Within r2SCAN meta-GGA, an O atom (bonded to 2 In and 2 Ga; to 1 In and 2 Ga without the defect; 3.85 Å from the defect) at an O vacancy (charge 0; the missing O was bonded to 2 Ga and 1 Zn; nearest metals Ga at 1.1 Å, Zn at 2.1 Å, Ga at 2.8 Å, Ga at 3.0 Å and Ga at 3.2 Å) in amorphous InGaZnO4 (a-InGaZnO4) (remark: such values missed their lab check; a learned potential made the glass) is found to have a ¹⁷O quadrupolar coupling constant C_Q of -4.04 MHz and an electric-field-gradient (EFG) asymmetry η of 0.87.